Simulation summary

Calculations on PbCdBr₄ (lead cadmium bromide) (P2/c) with r2SCAN+rVV10 yield a total magnetic moment per atom of 0.00 Bohr magnetons per atom.
With r2SCAN+U, we obtain for Ni₁₆VSi₇O₃₂ (P4̄3m) a formation energy from the elements of -2.01 eV atom⁻¹.
Calculations on WMo₂C₂O₂ (R3̄m) with DFT (PBEsol) yield a formation energy from the elements of -0.98 eV atom⁻¹.
Calculations on Ba₄HfO₆ (barium hafnium oxide) (R3̄c) with DFT (r2SCAN) yield a G of 40 GPa and a Young's modulus of 103 GPa.